* W4CoCu (R-3m): DFT (LDA) (remark: doubtful: it includes the strain energy of another functional's geometry) formation enthalpy 0.9 eV/atom
* ordered ZnS$_{0.4}$Se$_{0.4}$Te$_{0.2}$ (I$\bar{4}$m2), uniaxial strain ε = +3% along [001]: Stillinger-Weber (force field) average volume per atom 23 Å^3/atom
* K2 Li1 S4 V1 (Fddd), -1% biaxial strain parallel to (001): r²SCAN+rVV10 effective mass of electrons 1.65 m_0
* ordered Si$_{0.5}$Sn$_{0.5}$ (P3m1): GW (G0W0@PBE) calculated smallest direct gap 0.583 eV
* ordered ScIn$_{0.5}$Ga$_{0.5}$O$_3$ (P$\bar{3}$m1): DFT-PBE lattice constant a 3.402 Å, lattice constant c 12.59 Å, ρ 4.873 g/cm³, avg. NN distance r$_{NN}$ 2.086 Å
* Sn2Si (P3m1): DFT-PBEsol average volume per atom 31 Å^3/atom
* Nb1 O8 V2 W1 (P2/m), uniaxial strain ε = +1% along [100]: DFT-PBE N(E) within ~0.4 eV of E$_F$ 0.495 states/eV per atom, spin polarization around the Fermi energy 68.84 %, maximum spin magnetic moment on a single atom 1.642 μB, strain energy per atom 0.478 meV/atom, σ (uniaxial, tension positive) 1.544 GPa
* Ho1 Ru2 Sn2 (I4/mmm): DFT-PBEsol average volume per atom 21 Å^3/atom